Calculated properties

compound; symmetry; system; theory; remark; γ_surf [J/m^2]
W3Mo2Si10; C2/m; (100) surface, 8.3 Å film; PBE; doubtful: it includes the strain energy of another functional's geometry; 2.4
L21 MnCo2Si(110); -; 7.9 Å slab; PET-OMat-S (machine-learned potential); -; 2.1